Simulation summary

1. tetragonal AgTaF6(001) on top of monoclinic TaON(100): r²SCAN+rVV10 interface separation energy 1.28 J m⁻², d_min (film–substrate) 1.99 Å, dipole-induced potential shift at the interface -0.81 eV
2. interface of GaSb with AlxGa1−xSb (x = 0.625), coherently strained to (110)-oriented Al0.875Ga0.125Sb: HSE06 with spin–orbit coupling conduction band offset E_c(Al0.625Ga0.375Sb) − E_c(GaSb) 0.514 eV, valence band offset E_v(GaSb) − E_v(Al0.625Ga0.375Sb) 0.305 eV, computed energy gap of GaSb 0.460 eV, computed energy gap of Al0.625Ga0.375Sb 1.278 eV
3. Ti5Si3 on CdSe(0001): r²SCAN with HSE06 band edges (remark: this method failed a lab check: a barrier's change between two contacts on one III–V crystal; this method failed a lab check: a barrier's change between two nitrides or other such compounds on Si or Ge) Schottky barrier Φ_n -0.88 eV, Schottky barrier Φ_p 2.29 eV
4. TaGe2 on Si(110): r²SCAN with HSE06 band edges Schottky barrier Φ_n 0.53 eV, Schottky barrier Φ_p 0.59 eV
5. Pnma PtGe(001) on P-6m2 NbN(10-11): r²SCAN+rVV10 interface separation energy 3.23 J m⁻², d_min (film–substrate) 2.12 Å, interfacial contact potential 1.09 eV
6. Al3Mo/a-HfO2 gate stack: r²SCAN (remark: a learned potential made the glass) work function of the metal surface exposed by separating the interface 4.151 eV, rigid work of separation 1.788 J m⁻²
7. Cu(001)/ZnF2(110): r²SCAN+rVV10 interlayer distance at the interface 1.69 Å
8. W(110) contact to MoSe2 monolayer: r²SCAN+rVV10 with HSE06 band edges (remark: this method failed a lab check: a barrier's change between two contacts, against spectra) Schottky barrier Φ_n 0.802 eV, Schottky barrier Φ_p 1.003 eV
9. GaN(000-1)–ScAg interface: r²SCAN with HSE06 band edges (remark: this method failed its lab check) Schottky barrier Φ_n 0.65 eV, Schottky barrier Φ_p 2.50 eV
10. AgW/a-HfSiO4 gate stack: r²SCAN (remark: a learned potential made the glass; this method failed a lab check: effective work function on HfO₂) EWF 4.211 eV
11. trigonal Ca(OH)2(0001) on top of cubic TiN(100): r²SCAN+rVV10 (remark: this method missed its lab check) out-of-plane static dielectric constant of the film material (bulk value) 4.34, optical dielectric constant of the film's bulk crystal along the film normal 2.49
12. interface of ZnS1−xTex (x = 0.6875) with MgS, coherently strained to (001)-oriented ZnSe: HSE06 with spin–orbit coupling conduction band offset E_c(MgS) − E_c(ZnS0.3125Te0.6875) 0.271 eV, valence band offset E_v(ZnS0.3125Te0.6875) − E_v(MgS) 2.594 eV, computed energy gap of ZnS0.3125Te0.6875 1.674 eV, computed energy gap of MgS 4.539 eV